Computed values

1. a-InGaZnO4 (cooling rate 270 K/ps), O atom (bonded to 1 In, 1 Ga and 2 Zn; 2.70 Å from the defect) at an O vacancy holding one H (charge -1; as H on metal; the missing O was bonded to 2 In and 2 Zn; nearest metals Zn at 1.8 Å, In at 2.1 Å, Zn at 2.1 Å, In at 2.4 Å and Ga at 3.3 Å): r²SCAN (remark: such values missed their lab check; a learned potential made the glass; it may ionize in a larger cell; metals trap two of the electrons, and in HSE06 such forms are almost never as stable as charge +1) ¹⁷O QCC (C_Q) 4.70 MHz, EFG asymmetry parameter η 0.53